Computed values

crystal	space group	functional	remark	result	expt.
cubic metallic lithium (Li)	Fm-3m	DFT-PBEsol	-	density of states within about 0.4 eV of the Fermi level 0.509 states/eV per atom; shear modulus (Hill average) 5.73 GPa; Young's modulus (Hill average) 15.13 GPa; elastic constant C11 16.49 GPa; elastic constant C12 12.75 GPa; elastic constant C44 11.60 GPa	Li (Im-3m): Young's modulus = 12 GPa; Li (phase not stated): shear modulus = 4.24 GPa (83 K)
Pb	Fm-3m	RPBE	doubtful	density of states within about 0.4 eV of the Fermi level 0.553 states/eV per atom	-
rock salt lanthanum monosulfide	Fm-3m	DFT-PBE	-	density of states within about 0.4 eV of the Fermi level 0.481 states/eV per atom	-
bcc indium	-	DFT (r2SCAN)	-	density of states within about 0.4 eV of the Fermi level 0.459 states/eV per atom	-
Sc4SN3	Pm-3m	DFT-PBE	-	density of states within about 0.4 eV of the Fermi level 0.156 states/eV per atom; shear modulus (Hill average) 122.8 GPa; Young's modulus (Hill average) 294.3 GPa; highest zone-centre vibration of the computed cell 550.0 cm⁻¹; energy of mixing from ScS and ScN in the Fm-3m structure 235.3 meV/atom; Poisson's ratio (Hill average) 0.199	-
Mo	Im-3m	RPBE	-	density of states within about 0.4 eV of the Fermi level 0.634 states/eV per atom	-
rhombohedral MgLu	R-3m	LAK	-	density of states within about 0.4 eV of the Fermi level 0.785 states/eV per atom	-
Hf3NbC4	Pm-3m	DFT-PBEsol	doubtful	density of states within about 0.4 eV of the Fermi level 0.217 states/eV per atom	-